At the HISS level, the N_O defect in a-In-Ga-Zn-O with a cation ratio of In:Ga:Zn = 2:2:1 (on a threefold-coordinated O site with Ga (1.85, 1.86 Å) and In (2.25 Å) neighbors in the pristine host) (remark: a learned potential made the glass; not checked against measurements, and a related check on crystals missed; a single hole may be bound too weakly; one site in one model) shows an effective correlation energy U of 0.92 eV.